{"formula": "A15 W(111)", "xc": "DFT (r2SCAN)", "work function [eV]": 4.33, "experimental value": "W (phase not stated): work function 4.6 eV (single crystal, (111) face, surface structurally changed by prolonged high-temperature outgassing; relative to W foil taken as 4.55 eV)"}
{"formula": "BiMg2N(010)", "sg": "Cmcm", "xc": "DFT (r2SCAN)", "work function [eV]": 4.68}
{"formula": "Au6Cu5(100)", "sg": "Immm", "xc": "DFT (LDA)", "work function [eV]": 5.24}
{"formula": "Au6Ca(021)", "sg": "C2/c", "xc": "DFT (r2SCAN)", "work function [eV]": 4.13}